First-principles data

DD-RSH-CAM with spin-orbit coupling predicts that Y2O4 (C2/m) has a calculated difference between the lowest direct and fundamental band gaps (E_dir − Eg) in DD-RSH-CAM of 0.13 eV.
DD-RSH-CAM with spin-orbit coupling gives MoTeSe (P-3m1) a calculated difference between the lowest direct and fundamental band gaps (E_dir − Eg) in DD-RSH-CAM of 0.61 eV.
DD-RSH-CAM with spin-orbit coupling predicts that Sr2SiS4 (P21/m) has a calculated difference between the lowest direct and fundamental band gaps (E_dir − Eg) in DD-RSH-CAM of 0.18 eV.
DD-RSH-CAM with spin-orbit coupling predicts that WBaTeO5F2 (P21/c) has a calculated difference between the lowest direct and fundamental band gaps (E_dir − Eg) in DD-RSH-CAM of 0.00 eV.
DD-RSH-CAM with spin-orbit coupling gives SnCdK2O4 (P2/c) a calculated difference between the lowest direct and fundamental band gaps (E_dir − Eg) in DD-RSH-CAM of 0.15 eV.
DD-RSH-CAM with spin-orbit coupling gives La2Si3O9 (P63/m) a calculated difference between the lowest direct and fundamental band gaps (E_dir − Eg) in DD-RSH-CAM of 0.24 eV.
DD-RSH-CAM with spin-orbit coupling predicts that GaInO3 II has a calculated difference between the lowest direct and fundamental band gaps (E_dir − Eg) in DD-RSH-CAM of 0.21 eV.
DD-RSH-CAM with spin-orbit coupling predicts that Cd2SeS (P3m1) has a calculated difference between the lowest direct and fundamental band gaps (E_dir − Eg) in DD-RSH-CAM of 0.00 eV.
DD-RSH-CAM with spin-orbit coupling gives VAgRb2S4 (Fddd) a calculated difference between the lowest direct and fundamental band gaps (E_dir − Eg) in DD-RSH-CAM of 0.24 eV.
DD-RSH-CAM with spin-orbit coupling gives YInO3 (P63cm) a calculated difference between the lowest direct and fundamental band gaps (E_dir − Eg) in DD-RSH-CAM of 0.30 eV.
DD-RSH-CAM with spin-orbit coupling predicts that BaLiN (Pnma) has a calculated difference between the lowest direct and fundamental band gaps (E_dir − Eg) in DD-RSH-CAM of 0.00 eV.
DD-RSH-CAM with spin-orbit coupling gives Be2Si2SbP3 (C2) a calculated difference between the lowest direct and fundamental band gaps (E_dir − Eg) in DD-RSH-CAM of 0.06 eV.
DD-RSH-CAM with spin-orbit coupling predicts that Zn2GeO4 (Pnma) has a calculated difference between the lowest direct and fundamental band gaps (E_dir − Eg) in DD-RSH-CAM of 0.00 eV.
DD-RSH-CAM with spin-orbit coupling predicts that In2MgS4 (P4122) has a calculated difference between the lowest direct and fundamental band gaps (E_dir − Eg) in DD-RSH-CAM of 0.12 eV.
DD-RSH-CAM with spin-orbit coupling gives BSe (R-3m) a calculated difference between the lowest direct and fundamental band gaps (E_dir − Eg) in DD-RSH-CAM of 1.33 eV.
DD-RSH-CAM with spin-orbit coupling gives La3ScO6 (Ia-3) a calculated difference between the lowest direct and fundamental band gaps (E_dir − Eg) in DD-RSH-CAM of 0.17 eV.
DD-RSH-CAM with spin-orbit coupling predicts that tetragonal VLaO4 (I41/amd) has a calculated difference between the lowest direct and fundamental band gaps (E_dir − Eg) in DD-RSH-CAM of 0.04 eV.
DD-RSH-CAM with spin-orbit coupling predicts that Cd3PCl3 (P-3m1) has a calculated difference between the lowest direct and fundamental band gaps (E_dir − Eg) in DD-RSH-CAM of 0.15 eV.